Calculated properties

[DFT-r2SCAN] amorphous InGaZnO4 of low density (4.75 g/cm³), H atom (neighbours Ga at 1.57 Å (which has 3 O); nearest O at 2.75 and 2.95 Å) at an O vacancy holding two H (charge +2; as one H on metal and a hydroxyl; the missing O was bonded to 1 Ga and 2 Zn; nearest metals Ga at 1.8 Å, Zn at 2.5 Å, Zn at 2.8 Å, In at 3.1 Å and Ga at 3.7 Å) (remark: such values missed their lab check, which had only other elements; a learned potential made the glass): quadrupolar coupling C_Q(²H) = 0.072 MHz, asymmetry ηQ of the quadrupole coupling tensor = 0.02